Q: What does DD-PBE0 give for H_i defect in amorphous In-Sn-Zn oxide, cation ratio In:Sn:Zn = 4:1:1 (remark: a learned potential made the glass; not checked against measurements)?
A: The σ[ε(+1/-1)] across samples (lowest-energy site for each q, only the hydride for q = -1) is 0.11 eV.

Task: estimate the DD-PBE0 result for interstitial H in amorphous In-Ga-Sn oxide (In:Ga:Sn = 4:1:1) (remark: a learned potential made the glass; not checked against measurements).
Answer: σ[ε(+1/-1)] across samples (lowest-energy site for each q, only the hydride for q = -1) 0.12 eV

Q: What does DFT (r2SCAN) give for hydrogen interstitial (H_i) in amorphous In-Sn oxide with In:Sn = 5:1 (remark: a learned potential made the glass; not checked against measurements; the RPA puts such levels lower in energy; some of its traps are shallow in r2SCAN, and may ionise in a larger cell)?
A: The sample-to-sample standard deviation of the ε(+1/-1) charge transition level, each charge state at its most stable site is 0.20 eV.

Task: estimate the HISS result for hydrogen interstitial (H_i) in amorphous In-Si oxide with In:Si = 14:1 (remark: a learned potential made the glass; not checked against measurements).
Answer: σ[ε(+1/-1)] across samples (lowest-energy site for each q, only the hydride for q = -1) 0.20 eV